DFT results

an O dangling bond (backed by one Si) near the interface of SiO2 on Si0.75Ge0.25(110) strained to Si, 5.7 Å into the amorphous SiO2 from interface 1, total charge 0, reaction: O-H + H′2 → O-H′ + HH′ | HSE06 (remark: one path at one site in one model; this method missed its lab check) | energy of the reaction's starting structure, taking the isolated uncharged passivated site plus H₂ in vacuum as zero 0.09 eV | E(TS) w.r.t. isolated passivated site (q = 0) + gas-phase H₂ 2.89 eV | energy of the final state with respect to the neutral passivated site alone and a free H₂ molecule 0.09 eV
rutile SnO₂, Hg substitutional on Sn, charge +1, spin 1/2, about C2h symmetry, nucleus: O with 1 Hg at 2.05 Å and 2 Sn at 2.09 to 2.13 Å, 2.65 Å from the atom with the most spin, mean of 2 alike | r2SCAN on HSE06 geometries | integrated spin magnetization in the atom's Voronoi volume 0.043 electrons
clean (010) face of orthorhombic NiSi (Pnma, shortest axis b), Br atom (in Br3Ti; bonded to Ti, and to Ni of the surface; one of 2 alike) of reacted TiBr4 (split into Br3Ti (on Ni and Si) and Br (on Si)), surface coverage 0.89 nm⁻² | RPBE ΔSCF on r2SCAN+rVV10 geometries (remark: its lab check passed, but had no case like this; the thin slab distorts; the surface is metastable, as it has a lower form; other products may be lower) | binding energy of the Br 3d5/2 photoemission line (zero at the Fermi level, calibrated using one measured line) 69.03 eV
α-cristobalite SiO₂(101) with a single-silanol density of 4.9 nm⁻², band of the O-H stretch of weakly hydrogen-bonded OH bonded to Si (mixed with the O-H stretch of OH bonded to Si; one mode per cell) at the reacting site after the step B-O-H* + HfCl4 → B-O-HfCl3* + HCl (earlier: BCl3 binds at O-H and loses Cl as HCl, then H2O replaces the grafted group's Cl with OH, releasing HCl (twice)), lateral cell size 1.6 nm² | r2SCAN+rVV10 (remark: such values missed their lab check in r2SCAN+rVV10; the product may have lower forms; rough for a hydrogen-bonded group) | Morse estimate of the anharmonic vibrational wave number 3580 1/cm
HI adsorbed on Ru(0001) precovered with 2.9 tmm per nm², 1.02 nm² cell, tmm: trimethylenemethane | optB88-vdW//rev-vdW-DF2 (remark: the same calculation in rev-vdW-DF2 missed its lab check on clean surfaces; an adsorbed state may be short-lived; it binds differently on the clean surface) | change in adsorption energy relative to the clean surface (positive = weaker binding) 0.51 eV
bare (001) surface of C54-TiSi₂, surface Ti atom (bonded to 7 Si, and to O of the adsorbate; level with the adsorbate-free surface's top heavy atom; one of 2 alike) beside intact adsorbed Mo(CO)6, surface coverage 0.64 nm⁻² | r2SCAN ΔSCF on r2SCAN+rVV10 geometries (remark: its lab check passed, but had no case like this; the thin slab distorts; the surface is metastable, as it has a lower form; at best metastable, as a reacted form is lower) | EB(Ti 2p3/2) − EB(substrate Ti 2p3/2) 0.67 eV | initial-state component of the Ti 2p3/2 binding energy shift with respect to the substrate line 1.02 eV | ΔBE_final(Ti 2p3/2) vs. substrate peak -0.35 eV
amorphous InGaZnO_x (In/Ga/Zn molar ratio 5/1/3), O atom (bonded to 2 In and 2 Zn; 3.49 Å from the defect) at an O vacancy holding one H (charge -1; as H on metal; the missing O was bonded to 4 In; nearest metals In at 1.8 Å, In at 1.9 Å, In at 2.1 Å, In at 2.8 Å and Ga at 3.7 Å) | HSE06 on r2SCAN geometries (remark: such values missed their lab check; a learned potential made the glass; it may ionize in a larger cell; metals trap two of the electrons, and in HSE06 such forms are almost never as stable as charge +1) | nuclear quadrupole coupling constant C_Q of ¹⁷O -1.43 MHz
C (Fd-3m), O on C's site at the Lomer edge dislocation, Burgers vector 1/2⟨110⟩, line along ⟨110⟩, glide plane (001), core structure: 5/7 ring, one defect per 10.1 Å of line | r2SCAN (remark: the crystal between the cell's cores is strongly sheared) | distance between O and its closest neighboring atom at the core, charge 0 1.44 angstrom | q_Löwdin(O) at the dislocation core, defect charge q = 0 -0.31 e | distance r from the core center, most stable site, charge state 0 1.9 angstrom | excess Voronoi volume of its most stable site in the clean dislocation core, for charge state 0 29.4 %
isolated slab with 6 metal-atom layers built from bulk ferroelectric Pca21 HfO₂ in the (100) orientation, c-polar, 1×2 surface cell (51 Å²), clean faces, 1 Al_Hf + 1 F_O, both at the second cation layer | r2SCAN+rVV10 (remark: not checked against measurements; includes a lasting rearrangement of the host; the k-mesh can miss a band edge) | ionisation energy at the face closer to the dopants 8.08 eV | ionization energy at the surface far from the dopants 7.67 eV | electron affinity (EA) at the face closest to the dopants 3.78 eV | depth of the conduction band minimum below the vacuum level of the far face 3.37 eV | calculated band-gap energy (counting any surface states) 4.30 eV
gaseous Mo(CO)2, name: dicarbonylmolybdenum | PBE0-D3(BJ)//ωB97X-D3(BJ) (remark: a ground state's spin is unsure) | electron affinity E(optimized neutral) − E(optimized anion) 1.27 eV
a free-standing (110) film of 8 cation layers cut from tetragonal (P42/nmc) Hf0.5Zr0.5O2, indexed on a 3.6 × 3.6 × 5.2 Å cell, Hf and Zr in alternate planes, with 2 × (O replaced by 2 F) on each face per 26 Å² cell | LDA on r2SCAN+rVV10 geometries (remark: not checked against measurements; the bare film is only metastable; it may have no barrier to the lower form; only metastable) | formation energy of the F-substituted slab from the clean slab and HF with loss of H₂O, per O replaced by 2 F (negative if favourable) -2.888 eV
amorphous In-Zn oxide (In:Zn = 1:3), Zn atom (bonded to 4 O; 3.77 Å from the defect) at an O vacancy holding two H (charge +2; as one H on metal and a hydroxyl; the missing O was bonded to 4 Zn; nearest metals Zn at 1.9 Å, Zn at 1.9 Å, Zn at 2.1 Å, Zn at 3.2 Å and Zn at 3.4 Å) | HSE06 on r2SCAN geometries (remark: such values missed their lab check; a learned potential made the glass; the sign means little, as η is near 1) | electric quadrupole interaction constant C_Q(⁶⁷Zn) -10.5 MHz
GaP, H at an interstitial site paired with a N substitutional on P, charge 0, spin 1/2, about C3v symmetry, nucleus: P with 4 Ga at 2.33 to 2.36 Å, 2.33 Å from the atom with the most spin, mean of 3 alike | DD-PBE0 on HSE06 geometries | integrated spin magnetization in the atom's Voronoi volume 0.050 electrons
non-crystalline Ir₃₆Ta₂₄N₄₀, static configuration from a melt quench | LDA + Kubo-Greenwood on PBEsol geometries (remark: the same calculation in r2SCAN missed its lab check on glasses; the true value may be far higher, owing to localization; some light atoms bonded to each other; its elements have begun to separate, so it may depend on the cell's size; not fully relaxed; a learned potential made the glass) | residual electrical resistivity 341 μΩ·cm
CH2CH2I adsorbed on Ir(111) precovered with 2.9 PF3 per nm², 1.03 nm² cell | RPBE//rev-vdW-DF2 (remark: the same calculation in rev-vdW-DF2 missed its lab check on clean surfaces) | formation energy w.r.t. CH₄(g) + HI(g) + H₂(g) 2.28 eV | change in adsorption energy relative to the clean surface (positive = weaker binding) 0.49 eV
polar orthorhombic (Pca21) HfO₂ with Sc on 6.25% of the cation sites and compensating vacancies on 1.56% of the O sites, polar-phase (111) in-plane lattice, ε∥ = +1%, this phase in its lowest-energy epitaxial orientation, single quasirandom Hf₃₀Sc₂O₆₃ supercell | HSE06 on r2SCAN+rVV10 geometries (remark: not checked against measurements) | calculated band-gap energy (counting any defect levels) 5.10 eV